* EuHBr(1 0 0) (P4/nmm, no. 129), 8.1 Å thick film: HSE06 E_vac − E_CBM 1.48 eV
* BeCd₂O₃(1 1 0) (Cmc2₁, no. 36), 5.0 Å thick film: PBEsol E_vac − E_CBM 4.27 eV
* HgBr2 (P-3m1), sheet, 3 layers: r2SCAN+D3(BJ) E_vac − E_CBM 5.09 eV
* HgGeSe(0 1 0) (P2₁/m, no. 11), 7.9 Å thick film: HSE06 E_vac − E_CBM 3.79 eV
* TlHCl₂ (P2₁/m, no. 11), two-dimensional crystal, number of layers: 3: LDA E_vac − E_CBM 3.51 eV
* MnCO₃(0 1 0) (P2/c, no. 13), 14.3 Å thick film: HSE06 (remark: not the ground state) E_vac − E_CBM 2.28 eV
* KAgSe (P4/nmm), (100) surface, 4.4 Å film: r2SCAN E_vac − E_CBM 1.72 eV
* CuV2F12 (P-1), sheet, 2 layers: r2SCAN+D3(BJ)-ATM E_vac − E_CBM 7.06 eV
* UAsTe(1 0 0) (P4/nmm, no. 129), 4.1 Å thick film: PBEsol+SOC (remark: doubtful) E_vac − E_CBM 4.92 eV
* VAlF₅(0 0 1) (Immm, no. 71), 7.6 Å thick film: PBEsol E_vac − E_CBM 5.04 eV
* InGaPSb(1 0 0) (Pmm2, no. 25), 14.7 Å thick film: HSE06 E_vac − E_CBM 4.00 eV
* Bi₅SbS₂Te₇ (Cm, no. 8), two-dimensional crystal, layer number N = 1: LDA E_vac − E_CBM 4.69 eV